Calculated properties

2H-AlN, pair made of Ge substituting for Al and Ti substituting for Al, charge +1, spin 1/2, about Cs symmetry, nucleus: Al with 4 N at 1.85 to 1.94 Å, 3.19 Å from the atom with the most spin, mean of 2 alike by DD-PBE0 on HSE06 geometries → ²⁷Al CQ 5.80 MHz, integrated spin magnetization in the atom's Voronoi volume 0.005 electrons
α-Al2O3 in R-3c, Ca on Al's site, charge +1, spin 1, about C1 symmetry, nucleus: Al with 6 O at 1.80 to 2.16 Å, 2.16 Å from the atom with the most spin by PBEsol on HSE06 geometries → ²⁷Al CQ -6.55 MHz, integrated spin magnetization in the atom's Voronoi volume -0.002 electrons